LaBiO4 (P21/c), neutral O vacancy, site 4e at 0.43 0.1 0.81, O-rich; r2SCAN; ΔE_f without atomic relaxation: 2.13 eV; change in net magnetic moment: 0.0 μB
CsOH·3H₂O (P2₁/c, #14), K_Cs; r²SCAN+rVV10 with HSE06 band edges; number of unpaired electrons (q = +1): 1; number of unpaired electrons (q = 0): 0.00
C24H28B2CaN16O2 (P-1), (011) surface, ending in H (out of C2H2N) over CHN (out of C3H3N), half a plane of C2N2, C2H2 (out of C3H3N), H, H, C2H2, C2HN (out of C2H2N) and N, from the bulk band edges; HSE06; electron affinity (EA): 1.56 eV
FeAl (P4/mmm), dilute Sc solute; r2SCAN (remark: it replaces Fe); solution enthalpy at the solid solubility limit: 2.04 eV; volume difference relative to the pure host: 13.5 Å³ per solute atom; impurity moment μ_imp: 0.2 μB
chalcopyrite BeSnAs2 (I-42d), (101) surface, ending in As over Sn, from the bulk band edges; r2SCAN; ionization potential: 4.75 eV
Ba₃P₆O₆N₈ (P3̄, #147), C_O; r²SCAN with HSE06 band edges (remark: further charges may be stable); (+4/+3) thermodynamic transition level above the valence band edge: 0.06 eV; (+4/+3) thermodynamic transition level below the conduction band edge: 5.96 eV; (+3/+2) thermodynamic transition level above the valence band edge: 0.24 eV; (+3/+2) thermodynamic transition level below the conduction band edge: 5.79 eV; (+2/+1) thermodynamic transition level above the valence band edge: 0.76 eV; (+2/+1) thermodynamic transition level below the conduction band edge: 5.26 eV
AgMg₂InTe₄ (I4̄2m, #121), V_In; r²SCAN+rVV10 with HSE06 band edges; ZPL position for electron capture by a center of charge 0: 1.13 eV; Franck–Condon relaxation energy on electron trapping by the 0 charge state: 1.18 eV; mean phonon energy of the q → q − 1 electron-capture transition with q = 0: 14 meV; Huang–Rhys factor (lower bound) for electron capture in the 0 charge state: 84.5; classical energy barrier to non-radiative electron capture by the defect in charge state 0: 0.00 eV
delafossite CuAlO2 (R-3m), N on O's site; HSE06 (remark: further charges may be stable); (0/-1) thermodynamic transition level above the valence band edge: 0.74 eV; (0/-1) thermodynamic transition level below the conduction band edge: 2.74 eV